NbRh2B2 (P4/mbm) was studied in r2SCAN meta-GGA, where its ΔE_f equals -0.12 eV/atom.

Within r2SCAN meta-GGA, hexagonal LaIr₃Zn₂ (P6/mmm) is found to have a ΔE_f of -0.52 eV/atom.